First-principles data

crystal  system  method  remark  initial-state Zn 1s core-level binding energy shift relative to the Zn average in the defect-free film [eV]  Zn 1s binding energy shift in the initial-state approximation, relative to the same atom without the defect [eV]
amorphous oxide of Ga and Zn in the atomic ratio 1:2  Zn atom (bonded to 4 O; 3.97 Å from the defect) (the lower in shift of 2 such) at an O vacancy holding one H (charge -1; as H on metal; the missing O was bonded to 2 Ga and 1 Zn; nearest metals Ga at 1.6 Å, Ga at 1.7 Å, Zn at 2.1 Å, Zn at 2.6 Å and Zn at 3.5 Å)  r²SCAN  not checked against measurements; a learned potential made the glass; metals trap two of the electrons, and in HSE06 such forms are almost never as stable as charge +1; without the cell's charged background, about 0.2 eV higher per unit of positive charge; with the core hole its sign may differ  -0.21  -0.03